Computed values

[DFT (r2SCAN)] orthorhombic CoIn2IO8 (space group Cmmm): mean Bader basin volume V_Bader of Co = 8.8 Å^3, mean Bader basin volume V_Bader of In = 11.4 Å^3, mean Bader basin volume V_Bader of I = 8.5 Å^3, mean Bader basin volume V_Bader of O = 12.9 Å^3
[DFT (r2SCAN)] cubic MgHfRh2 (space group Fm-3m): C11 = 280 GPa, C12 = 118 GPa, C44 = 79.2 GPa
[DFT (r2SCAN)] orthorhombic LaNi5Ge2 (space group Immm): size of the Ge NMR quadrupolar coupling CQ = 25.8 MHz, highest Ge NQR frequency = 4.12 MHz
[hybrid DFT (HSE06)] Ca7V3N9 (space group P21/m): computed min. direct gap = 1.23 eV, computed Eg^SOC = 1.23 eV
[r²SCAN+rVV10] triclinic C28H26N4O8 (space group P-1): splitting of the top two valence bands = 0.15 eV
[DFT (r2SCAN)] Rh2FeAl (space group Fm-3m): Re εr at 633 nm wavelength = 11, imaginary part of the dielectric constant at a wavelength of 633 nm = 24
[r²SCAN+U+rVV10] monoclinic NH4VO(PO4)·H2O (space group P2_1): b-axis hole effective mass = 13 m₀
[r²SCAN+rVV10] monoclinic NaAgPuCl5 (space group C2/c): net magnetization = 0.6 Bohr magnetons per atom
[r²SCAN+rVV10] monoclinic Cs2HfBr4Cl2 (space group C2/m): size of the Hf NMR quadrupolar coupling CQ = 898 MHz, highest Hf NQR frequency = 192 MHz, main component Vzz of the EFG tensor at Br = 15.4 ×10²¹ V/m², asymmetry parameter η of the Br EFG tensor = 0.23, size of the Br NMR quadrupolar coupling CQ = 115 MHz, highest Br NQR frequency = 58.1 MHz
[DFT (r2SCAN)] tetragonal CoCuGe (space group P4/nmm): Co–Ge nearest-neighbor distance = 2.34 Å, Cu–Ge nearest-neighbor distance = 2.42 Å
[DFT (r2SCAN)] V3W6Mo (space group P-1): V–W nearest-neighbor distance = 2.64 Å, NN W–W separation = 2.66 Å, V–Mo nearest-neighbor distance = 2.67 Å
[DFT (r2SCAN)] tetragonal Sc2RuZn4 (space group P4/nmm): σ_abs/V for a small spherical nanoparticle in water at λ = 400–700 nm = 13 μm²/μm³, σ_abs/V for a small spherical nanoparticle in water at λ = 700–1350 nm = 2.9 μm²/μm³
[r²SCAN+rVV10] RbPb2PuCl8 (space group Pmmm): energy above the convex hull = 50 meV per atom, cohesive energy = 3.69 eV atom⁻¹, ρ = 4.98 g/cm3, energy of formation including the spin-orbit interaction = -1.859 eV atom⁻¹
[DFT (r2SCAN)] cubic Cs4CaPb3F12 (space group Im-3m): asymmetry parameter η of the Pb EFG tensor = 0.00
[r²SCAN+rVV10] tetragonal La4GeS3 (space group I4/mmm): enthalpy of formation = -2.1 eV atom⁻¹
[DFT (r2SCAN)] tetragonal Tb2Ni2Sn (space group P4/mbm): average volume per atom = 20 Å3/atom